Computed values

When a hafnium-site vacancy (V_Hf) in monoclinic hafnia (charge -1, spin 1/2, about C1 symmetry, nucleus: Hf with 7 O at 2.02 to 2.26 Å, 3.1 Å from the atom with the most spin) is calculated with PBEsol on HSE06 geometries (remark: the state is in doubt; the isotropic part lacks core polarization), the isotropic ¹⁷⁷Hf hyperfine coupling a is -5.66 MHz and the axial ¹⁷⁷Hf hyperfine coupling b (A∥ = a + 2b) is 0.53 MHz.